First-principles data

formula & case & method & remark & result \\
\hline
a-InGaZnO4 obtained at a quenching rate of 3 K ps⁻¹ & Ga atom (with a share of the trapped electrons; neighbours O at 1.86, 1.98 and 2.09 Å; nearest metal Zn at 2.53 Å; 1.61 Å from the defect) at an O vacancy (charge 0; the missing O was bonded to 2 Ga and 1 Zn; nearest metals Zn at 1.4 Å, Ga at 1.6 Å, Ga at 2.6 Å, Ga at 3.2 Å and Zn at 3.5 Å) & DFT-r2SCAN & such values missed their lab check; a learned potential made the glass & quadrupole coupling C_Q of ⁷¹Ga -29.3 MHz; field-gradient asymmetry η 0.84 \\
amorphous In-Ga oxide (In:Ga = 1:1) & Ga atom (bonded to 4 O at 1.83 to 1.91 Å), defect-free, quenched sample 1 & LAK on r2SCAN geometries & such values missed their lab check; a learned potential made the glass & quadrupole coupling C_Q of ⁷¹Ga 35.3 MHz \\
a-In–Ga–Zn–O with cation ratio In:Ga:Zn = 3:1:2 & Ga atom (bonded to 6 O at 1.97 to 2.04 Å), defect-free, quenched sample 3 & LAK on r2SCAN geometries & such values missed their lab check; a learned potential made the glass & quadrupole coupling C_Q of ⁷¹Ga -6.6 MHz \\
a-In–Ga–Zn–O with cation ratio In:Ga:Zn = 2:2:1 & Ga atom (bonded to 4 O; to 5 O without the defect; 3.77 Å from the defect) at interstitial H (charge +1; as a hydroxyl; nearest metals In at 2.4 Å, In at 2.6 Å, Ga at 2.7 Å, In at 3.1 Å and In at 3.3 Å) & DFT-r2SCAN & such values missed their lab check; a learned potential made the glass; includes a lasting rearrangement of the glass & quadrupole coupling C_Q of ⁷¹Ga -17.5 MHz; field-gradient asymmetry η 0.21 \\
a-In–Ga–Zn–O with cation ratio In:Ga:Zn = 1:4:1 & Ga atom (bonded to 4 O; 3.25 Å from the defect) at an O vacancy holding two H (charge 0; as two H on metals; the missing O was bonded to 3 Ga; nearest metals Ga at 1.8 Å, Ga at 2.0 Å, Ga at 2.4 Å, Ga at 2.8 Å and Zn at 3.2 Å) & DFT-r2SCAN & such values missed their lab check; a learned potential made the glass; the sign means little, as η is near 1 & quadrupole coupling C_Q of ⁷¹Ga -23.1 MHz; field-gradient asymmetry η 0.91 \\
Ga2O3 in the amorphous phase & Ga atom (bonded to 5 O; 3.42 Å from the defect) at an O vacancy holding one H (charge +1; as H on metal; the missing O was bonded to 3 Ga; nearest metals Ga at 1.7 Å, Ga at 1.9 Å, Ga at 2.1 Å, Ga at 3.3 Å and Ga at 3.4 Å) & LAK on r2SCAN geometries & such values missed their lab check; a learned potential made the glass & quadrupole coupling C_Q of ⁷¹Ga -13.1 MHz \\
amorphous Ga-Zn oxide (Ga:Zn = 1:1) & Ga atom (bonded to 4 O at 1.77 to 1.90 Å), defect-free, quenched sample 2 & r2SCAN with semicore states & such values missed their lab check; a learned potential made the glass & quadrupole coupling C_Q of ⁷¹Ga -18.4 MHz \\
amorphous In-Ga-Zn oxide (In:Ga:Zn = 1:3:2) & Ga atom (bonded to 5 O; to 4 O without the defect; 3.92 Å from the defect) at an O vacancy holding one H (charge -1; as H on metal; the missing O was bonded to 1 In, 1 Ga and 1 Zn; nearest metals Zn at 1.5 Å, Ga at 1.6 Å, In at 2.4 Å, Ga at 3.1 Å and Zn at 3.3 Å) & HSE06 on r2SCAN geometries & such values missed their lab check; a learned potential made the glass; the structure isn't a minimum in HSE06; metals trap two of the electrons, and in HSE06 such forms are almost never as stable as charge +1; the sign means little, as η is near 1 & quadrupole coupling C_Q of ⁷¹Ga 9.2 MHz \\
a-In–Ga–Zn–O with cation ratio In:Ga:Zn = 1:2:1 & Ga atom (bonded to 5 O; to 4 O without the defect; 2.59 Å from the defect) at interstitial H (charge -1; as a hydroxyl; nearest metals Ga at 2.3 Å, In at 2.4 Å, Ga at 2.6 Å, Zn at 2.6 Å and In at 2.6 Å) & LAK on r2SCAN geometries & such values missed their lab check; a learned potential made the glass; metals trap two of the electrons, and in HSE06 such forms are almost never as stable as charge +1; includes a lasting rearrangement of the glass & quadrupole coupling C_Q of ⁷¹Ga 11.8 MHz \\
a-In–Ga–Zn–O with cation ratio In:Ga:Zn = 1:1:4 & Ga atom (bonded to 4 O; 3.48 Å from the defect) at interstitial H (charge -1; as a hydroxyl; nearest metals In at 2.4 Å, Zn at 2.5 Å, In at 2.6 Å, Zn at 2.6 Å and Ga at 3.5 Å) & DFT-r2SCAN & such values missed their lab check; a learned potential made the glass; it may ionize in a larger cell; metals trap two of the electrons, and in HSE06 such forms are almost never as stable as charge +1; the sign means little, as η is near 1 & quadrupole coupling C_Q of ⁷¹Ga 16.7 MHz; field-gradient asymmetry η 1 \\
a-In–Ga–Zn–O with cation ratio In:Ga:Zn = 2:3:1 & Ga atom (bonded to 5 O; 3.15 Å from the defect) at interstitial H (charge -1; as H on metal; nearest metals In at 1.8 Å, Ga at 1.8 Å, Zn at 2.8 Å, Ga at 3.0 Å and In at 3.1 Å) & HSE06 on r2SCAN geometries & such values missed their lab check; a learned potential made the glass; usually not the lowest form at this charge; the sign means little, as η is near 1 & quadrupole coupling C_Q of ⁷¹Ga -14.8 MHz \\
amorphous In-Ga-Zn oxide (In:Ga:Zn = 1:3:6) & Ga atom (bonded to 4 O; 3.27 Å from the defect) at interstitial H (charge -1; as H on metal; nearest metals Zn at 1.6 Å, Ga at 2.4 Å, Zn at 2.8 Å, Zn at 2.9 Å and Zn at 3.0 Å) & LAK on r2SCAN geometries & such values missed their lab check; a learned potential made the glass; usually not the lowest form at this charge & quadrupole coupling C_Q of ⁷¹Ga 15.1 MHz \\
amorphous In-Ga oxide (In:Ga = 1:2) & Ga atom (bonded to 4 O and 1 H; to 5 O without the defect; 2.08 Å from the defect) at an O vacancy holding one H (charge +1; as H on metal; the missing O was bonded to 1 In and 3 Ga; nearest metals Ga at 2.1 Å, Ga at 2.1 Å, In at 2.2 Å, Ga at 2.4 Å and Ga at 3.2 Å) & HSE06 on r2SCAN geometries & such values missed their lab check; a learned potential made the glass & quadrupole coupling C_Q of ⁷¹Ga -17.0 MHz \\
amorphous In-Ga oxide (In:Ga = 1:5) & Ga atom (bonded to 5 O at 1.88 to 2.18 Å), defect-free, quenched sample 2 & DFT-r2SCAN & such values missed their lab check; a learned potential made the glass & quadrupole coupling C_Q of ⁷¹Ga -8.1 MHz; field-gradient asymmetry η 0.47 \\
a-In–Ga–Zn–O with cation ratio In:Ga:Zn = 2:1:1 & Ga atom (bonded to 5 O; 2.85 Å from the defect) at an O vacancy (charge +2; the missing O was bonded to 2 In and 2 Zn; nearest metals Zn at 2.2 Å, Zn at 2.4 Å, In at 2.5 Å, In at 2.7 Å and Ga at 2.9 Å) & HSE06 on r2SCAN geometries & such values missed their lab check; a learned potential made the glass; includes a lasting rearrangement of the glass; the sign means little, as η is near 1 & quadrupole coupling C_Q of ⁷¹Ga 10.4 MHz \\